tetragonal Ce₂RuAlO₆ in #123; PBEsol; net spin moment 0.11 μB per atom
orthorhombic MgGdPb in #62; PBE+U; net spin moment 2.56 μB per atom
V2FeO6, sheet; PBE; net spin moment 0.50 μB per atom
cubic Co (cobalt metal) in #225; RPBE; net spin moment 1.69 μB per atom [expt.: saturation moment per atom = 1.7 μB (fcc, approximate value)]
gamma-Fe2SiO4 in Fd-3m, -3% biaxial strain in the (001) plane; PBE; net spin moment 1.14 μB per atom
orthorhombic Mo₃Fe₃Sn₂ in #38, +2.4% strain applied along the [001] axis; PBE; net spin moment 0.90 μB per atom
Li4MnSb2 in I4/mcm; PBE; net spin moment 0.00 μB per atom
monoclinic Sn₂VSiGe₄ in #6, with the lattice vectors of Sn₂PbSiGe₄; LDA; net spin moment 0.12 μB per atom